r2SCAN run on Pt7InGe2 (space group I4/mmm) finished: platinum 5d density of states at the Fermi energy per eV per platinum atom = 0.29, indium 5s density of states at the Fermi energy per eV per indium atom = 0.050, indium 5p density of states at the Fermi energy per eV per indium atom = 0.20, germanium 4s density of states at the Fermi energy per eV per germanium atom = 0.056, germanium 4p density of states at the Fermi energy per eV per germanium atom = 0.23